La2MoO6 (#142) was studied in DFT (r2SCAN), where its Bader partial charge averaged over La sites equals 2.18 e, its Bader partial charge averaged over Mo sites equals 2.75 e and its Bader partial charge averaged over O sites equals -1.18 e.
Within DFT (r2SCAN), Nb4Mo3Re (#47) is found to have a Bader partial charge averaged over Nb sites of 0.72 e, a Bader partial charge averaged over Mo sites of -0.52 e and a Bader partial charge averaged over Re sites of -1.32 e.
Within DFT (r2SCAN), CePt3 (#221) is found to have a Bader partial charge averaged over Ce sites of 1.64 e and a Bader partial charge averaged over Pt sites of -0.55 e.
Pb12Ta9O20F29 (I4/m) was studied in DFT (r2SCAN), where its Bader partial charge averaged over Pb sites equals 1.61 e, its Bader partial charge averaged over Ta sites equals 3.10 e, its Bader partial charge averaged over O sites equals -1.23 e and its Bader partial charge averaged over F sites equals -0.78 e.
Within DFT (r2SCAN), KThF5 (C2/c) is found to have a Bader partial charge averaged over K sites of 0.91 e, a Bader partial charge averaged over Th sites of 3.03 e and a Bader partial charge averaged over F sites of -0.79 e.
Within DFT (r2SCAN), HfRh3Si2 (#12) is found to have a Bader partial charge averaged over Hf sites of 1.86 e, a Bader partial charge averaged over Rh sites of -1.09 e and a Bader partial charge averaged over Si sites of 0.70 e.
YOBr (#129) was studied in r2SCAN+rVV10, where its Bader partial charge averaged over Y sites equals 2.19 e, its Bader partial charge averaged over O sites equals -1.41 e and its Bader partial charge averaged over Br sites equals -0.78 e.
Within DFT (r2SCAN), La5Co2Cu5 (C2/m) is found to have a Bader partial charge averaged over La sites of 1.22 e, a Bader partial charge averaged over Co sites of -0.79 e and a Bader partial charge averaged over Cu sites of -0.91 e.
Ca3Pd2Ge3 (#63) was studied in DFT (r2SCAN), where its Bader partial charge averaged over Ca sites equals 1.37 e, its Bader partial charge averaged over Pd sites equals -0.94 e and its Bader partial charge averaged over Ge sites equals -0.75 e.
Within DFT (r2SCAN), YCoC (#131) is found to have a Bader partial charge averaged over Y sites of 1.81 e, a Bader partial charge averaged over Co sites of -0.10 e and a Bader partial charge averaged over C sites of -1.71 e.
Pd2CuGa6 (#164) was studied in DFT (r2SCAN), where its Bader partial charge averaged over Pd sites equals -0.94 e, its Bader partial charge averaged over Cu sites equals -0.50 e and its Bader partial charge averaged over Ga sites equals 0.40 e.
YCoIrGe2 (#119) was studied in DFT (r2SCAN), where its Bader partial charge averaged over Y sites equals 1.75 e, its Bader partial charge averaged over Co sites equals -0.09 e, its Bader partial charge averaged over Ir sites equals -1.19 e and its Bader partial charge averaged over Ge sites equals -0.24 e.
Within DFT (r2SCAN), ordered Mg0.5Zn1.5Zr (#123) is found to have a Bader partial charge averaged over Mg sites of 1.53 e, a Bader partial charge averaged over Zr sites of 1.04 e and a Bader partial charge averaged over Zn sites of -1.20 e.
Within DFT (r2SCAN), NbNi3Al2 (P4/mmm) is found to have a Bader partial charge averaged over Nb sites of 0.86 e, a Bader partial charge averaged over Ni sites of -1.56 e and a Bader partial charge averaged over Al sites of 1.91 e.
La3RhGa3Si2 (#189) was studied in DFT (r2SCAN), where its Bader partial charge averaged over La sites equals 1.38 e, its Bader partial charge averaged over Rh sites equals -1.11 e, its Bader partial charge averaged over Ga sites equals -0.12 e and its Bader partial charge averaged over Si sites equals -1.32 e.
CaV4O6 (#11) was studied in r2SCAN+U, where its Bader partial charge averaged over Ca sites equals 1.56 e, its Bader partial charge averaged over V sites equals 1.70 e and its Bader partial charge averaged over O sites equals -1.39 e.
Cs3AgPb2Br9 (P-3m1) was studied in r2SCAN+rVV10, where its Bader partial charge averaged over Cs sites equals 0.88 e, its Bader partial charge averaged over Ag sites equals 0.61 e, its Bader partial charge averaged over Pb sites equals 1.19 e and its Bader partial charge averaged over Br sites equals -0.63 e.
Within DFT (r2SCAN), ZrCoNiSi2 (I-4m2) is found to have a Bader partial charge averaged over Zr sites of 1.69 e, a Bader partial charge averaged over Co sites of -0.58 e, a Bader partial charge averaged over Ni sites of -0.67 e and a Bader partial charge averaged over Si sites of -0.22 e.
Ca2Au2Bi (#127) was studied in r2SCAN+rVV10, where its Bader partial charge averaged over Ca sites equals 1.41 e, its Bader partial charge averaged over Au sites equals -1.14 e and its Bader partial charge averaged over Bi sites equals -0.54 e.
Li7Ni5O12 (#5) was studied in r2SCAN+U, where its Bader partial charge averaged over Li sites equals 0.90 e, its Bader partial charge averaged over Ni sites equals 1.46 e and its Bader partial charge averaged over O sites equals -1.14 e.
BeSn2Br6 (C2/c) was studied in r2SCAN+rVV10, where its Bader partial charge averaged over Be sites equals 1.69 e, its Bader partial charge averaged over Sn sites equals 1.18 e and its Bader partial charge averaged over Br sites equals -0.67 e.
Sc2Pt3Cu2 (#12) was studied in DFT (r2SCAN), where its Bader partial charge averaged over Sc sites equals 1.69 e, its Bader partial charge averaged over Pt sites equals -1.14 e and its Bader partial charge averaged over Cu sites equals 0.01 e.
Within DFT (r2SCAN), RbLiOs2O8 (C2/m) is found to have a Bader partial charge averaged over Rb sites of 0.91 e, a Bader partial charge averaged over Li sites of 0.92 e, a Bader partial charge averaged over Os sites of 2.59 e and a Bader partial charge averaged over O sites of -0.88 e.
MgCr6Ge6 (#38) was studied in DFT (r2SCAN), where its Bader partial charge averaged over Mg sites equals 1.64 e, its Bader partial charge averaged over Cr sites equals 0.51 e and its Bader partial charge averaged over Ge sites equals -0.79 e.
CaPd6In6 (#71) was studied in DFT (r2SCAN), where its Bader partial charge averaged over Ca sites equals 1.39 e, its Bader partial charge averaged over Pd sites equals -0.59 e and its Bader partial charge averaged over In sites equals 0.36 e.
GeF3 (#132) was studied in DFT (r2SCAN), where its Bader partial charge averaged over Ge sites equals 2.24 e and its Bader partial charge averaged over F sites equals -0.75 e.
VFeRu (#164) was studied in DFT (r2SCAN), where its Bader partial charge averaged over V sites equals 1.05 e, its Bader partial charge averaged over Fe sites equals 0.07 e and its Bader partial charge averaged over Ru sites equals -1.12 e.
Within DFT (r2SCAN), LaRhGe (#14) is found to have a Bader partial charge averaged over La sites of 1.44 e, a Bader partial charge averaged over Rh sites of -1.02 e and a Bader partial charge averaged over Ge sites of -0.42 e.
Within r2SCAN+rVV10, Ca3BiTe4 (I4/mmm) is found to have a Bader partial charge averaged over Ca sites of 1.48 e, a Bader partial charge averaged over Bi sites of 0.50 e and a Bader partial charge averaged over Te sites of -1.24 e.
Within r2SCAN+rVV10, C12H10Mn2N4O10 (#14) is found to have a Bader partial charge averaged over Mn sites of 1.58 e, a Bader partial charge averaged over C sites of 0.96 e, a Bader partial charge averaged over O sites of -1.27 e, a Bader partial charge averaged over N sites of -1.32 e and a Bader partial charge averaged over H sites of 0.34 e.
SrRu2Ge3 (#63) was studied in DFT (r2SCAN), where its Bader partial charge averaged over Sr sites equals 1.37 e, its Bader partial charge averaged over Ru sites equals -0.53 e and its Bader partial charge averaged over Ge sites equals -0.11 e.
TlYIn2I6 (#146) was studied in r2SCAN+rVV10, where its Bader partial charge averaged over Tl sites equals 0.62 e, its Bader partial charge averaged over Y sites equals 1.97 e, its Bader partial charge averaged over In sites equals 0.66 e and its Bader partial charge averaged over I sites equals -0.65 e.